trigonal CuAlS<sub>2</sub> [P3m1, No. 156] / r2SCAN / ΔE<sub>f</sub> -0.9 eV per atom
monoclinic ordered In<sub>0.75</sub>Ga<sub>0.25</sub>P<sub>0.75</sub>Sb<sub>0.25</sub> [Pm, No. 6] / r2SCAN+SOC / ΔE<sub>f</sub> -0.3 eV per atom
LiCuAl2O4 [R-3m], 1 + 1 superlattice / MACE-MPA-0 (machine-learned potential) / ΔE<sub>f</sub> -2.4 eV per atom
NiZnTe [F-43m] / r2SCAN+rVV10 / ΔE<sub>f</sub> -0.2 eV per atom
tetragonal ordered LuSi<sub>0.75</sub>Ge<sub>0.25</sub>S [I-42m, No. 121] / PBEsol / ΔE<sub>f</sub> -1.3 eV per atom
tetragonal Ag<sub>2</sub>HgSe<sub>4</sub> [I4<sub>1</sub>/a, No. 88] / r2SCAN / ΔE<sub>f</sub> 0.0 eV per atom
tetragonal KAgH<sub>2</sub>F<sub>4</sub> [I422, No. 97] / HSE06 / ΔE<sub>f</sub> -1.9 eV per atom
monoclinic BaCa<sub>2</sub>Pb<sub>3</sub>S<sub>6</sub> [C2/m, No. 12] / MS0 (remark: doubtful: it includes the strain energy of another functional's geometry) / ΔE<sub>f</sub> -1.4 eV per atom